compound	symmetry	system	functional	remark	result	expt.
monoclinic Sr2RuFeO6	C2/m	-0.5% uniaxial strain parallel to [100]	DFT-r2SCAN	-	maximum atom-resolved spin moment 3.988 Bohr magnetons; total energy per atom referenced to zero strain 0.234 meV atom⁻¹; applied uniaxial stress (σ > 0 for tension) -1.208 GPa	-
NiAs-type MgTe	P63/mmc	-1% uniaxial strain along [11-20]	DFT-HSE06	-	computed Eg 1.5 eV	unstrained MgTe (phase not stated): band gap 3.49 eV
LaOs2In2B	P4/mmm	-	DFT-HSE06	doubtful: it includes the strain energy of another functional's geometry	enthalpy of formation -0.3 eV per atom	-
orthorhombic MnCr4Ir4	Imm2	-	DFT-r2SCAN	not the ground state; doubtful	total magnetic moment per atom 0.8 μ_B/atom	-